Computed values

We ran HSEsol on a two-dimensional crystal of monoclinic CaSb2F12 (space group C2, No. 5) (thickness 1 layer) and found that its calculated band gap is 7.42 eV. We ran HSE06 on tetragonal Ag5Cu (space group P4/mmm, No. 123) and found that its calculated band gap is 0.00 eV. When MgGaAlSe2STe (space group P1) is calculated with SCAN+rVV10, the calculated band gap is 2.43 eV. When monoclinic MnAg7AuCu2 (space group Cm, No. 8) is calculated with HISS, the calculated band gap is 0.00 eV. We ran HSE06 on monoclinic Rb3KZn2Sn2 (space group Pm, No. 6) and found that its calculated band gap is 0.73 eV. We ran HSE06 on the (10-10) surface of hexagonal HfMoSi (space group P-62m, No. 189) (6.1 Å thick layer) and found that its calculated band gap is 0.00 eV. We ran B3LYP on Hg2SSe (space group R3m) (remark: doubtful: the run may have ended in a false, metastable or unconverged electronic or spin state) and found that its calculated band gap is 0.49 eV. When hexagonal SrMgAl4 (space group P6/mmm, No. 191) is calculated with MS2, the calculated band gap is 0.00 eV. When the (100) surface of orthorhombic Ti2NbB4 (space group Immm, No. 71) (7.6 Å thick layer) is calculated with PBEsol, the calculated band gap is 0.00 eV. We ran r2SCAN on the (100) surface of monoclinic Fe3PdNi6 (space group P2_1/m, No. 11) (12.6 Å thick layer) and found that its calculated band gap is 0.00 eV. We ran PBEsol on the (10-10) surface of hexagonal Mg3Y3IrZn2 (space group P-62m, No. 189) (12.3 Å thick layer) and found that its calculated band gap is 0.00 eV. We ran r2SCAN on the (100) surface of Hf2ZrCN2 (space group Immm) (9.7 Å film) and found that its calculated band gap is 0.00 eV. When the (110) surface of tetragonal ordered MgS0.5Se0.5 (space group I-42d, No. 122) (12.3 Å thick layer) is calculated with rSCAN, the calculated band gap is 3.47 eV. We ran HISS on the (110) surface of cubic NbMnIrAl (space group F-43m, No. 216) (4.3 Å thick layer) and found that its calculated band gap is 0.00 eV. When the (11-20) surface of trigonal WMoAl2N4 (space group P3m1, No. 156) (7.5 Å thick layer) is calculated with r2SCAN+SOC, the calculated band gap is 0.00 eV. When the (010) surface of Ge3Se2Te (space group P21/m) (10.1 Å film) is calculated with HSE06, the calculated band gap is 0.69 eV. We ran HSE06 on the (010) surface of monoclinic PtNiGe2 (space group P2_1/m, No. 11) (9.0 Å thick layer) and found that its calculated band gap is 0.00 eV. We ran r2SCAN+rVV10 on monoclinic Ag2Sn3Se8 (space group C2/m, No. 12) and found that its calculated band gap is 0.00 eV. We ran GW (G0W0@PBE) on tetragonal ScSiGeTaO8 (space group I-4m2, No. 119) and found that its calculated band gap is 5.68 eV. When a (100)-oriented film of SrIrNiSb2 (roughly 11 angstroms thick, using the ordered phase's crystallographic axes) is calculated with r2SCAN, the calculated band gap is 0.00 eV. We ran BLYP+D3 on a two-dimensional crystal of monoclinic aluminum thiophosphate (space group C2/m, No. 12) (thickness 1 layer) and found that its calculated band gap is 2.33 eV. When the (001) surface of cubic SrPtIn (space group P2_13, No. 198) (10.5 Å thick layer) is calculated with vdW-DF3-opt1, the calculated band gap is 0.00 eV. We ran r2SCAN on the (001) surface of alpha-cristobalite germanium dioxide (10.8 Å thick layer) and found that its calculated band gap is 2.70 eV. In experiments on bulk GeO2 (amorphous), the optical gap is 5.6 eV (absorption edge, fused glass). We ran r2SCAN on the (110) surface of tetragonal zirconium germanate (space group I4_1/amd, No. 141) (4.7 Å thick layer) and found that its calculated band gap is 3.91 eV.